r²SCAN+rVV10 predicts that aniline adsorbed on chlorinated α-Al2O3(0001), with 5.1 terminal Cl and 5.1 bridging OH per nm² (not dissociated, surface concentration 0.73E14 cm-2) (remark: distant slab atoms move, so it may depend on the cell's size; at best metastable, as a reacted form is lower in r2SCAN+rVV10) has a shortest bond from adsorbate N to surface Al of 2.04 Å, a shortest hydrogen bond (N-H···O, from the adsorbate's H to the acceptor) of 2.29 Å, a largest change in C-N bond length on adsorption of 0.073 Å, a largest change in N-H bond length on adsorption of 0.016 Å and a largest change in C-C bond length on adsorption of -0.015 Å.